Calculated properties

Within HSE, an Al atom (bonded to 1 O at 1.82 Å, 1 C at 2.04 Å and 2 Al at 2.49 to 2.52 Å; 1.2 Å from the defect's centre; 1.2 Å into the amorphous Al2O3 from the interface at the C face (000-1) of 4H-SiC) at an O vacancy (charge -2; 1.8 Å into the amorphous Al2O3 from the interface at the C face (000-1) of 4H-SiC) in a stack of heterostructure of Al$_{2}$O$_{3}$ on 4H-SiC with (0001) substrate orientation (remark: one small model of the interface) is found to have a ground-state intrinsic atomic orbital (IAO) charge on the aluminum atom of 0.28 e. An Al atom (bonded to 4 O at 1.72 to 1.80 Å; 2.0 Å from the defect's centre; 3.2 Å into the amorphous Al2O3 from the interface) at an O vacancy with added 2 H (charge +4; 2.4 Å into the amorphous Al2O3 from the interface) in a stack of amorphous Al$_{2}$O$_{3}$/amorphous SiO$_{2}$ heterostructure was studied in HSE (remark: one small model of the interface; includes a wider rearrangement of the stack; an unsure alignment; atoms move off their sites; the passivant doesn't stay bonded at the defect), where its ground-state intrinsic atomic orbital (IAO) charge on the aluminum atom equals 1.39 e. An Al atom (bonded to 4 O at 1.87 to 2.08 Å; 1.7 Å from the defect's centre; 5.1 Å into the amorphous Al2O3 from the interface) at an O vacancy (charge 0; 3.5 Å into the amorphous Al2O3 from the interface) in a stack of Al$_{2}$O$_{3}$/Ge(001) was studied in HSE (remark: one small model of the interface), where its ground-state intrinsic atomic orbital (IAO) charge on the aluminum atom equals 1.03 e.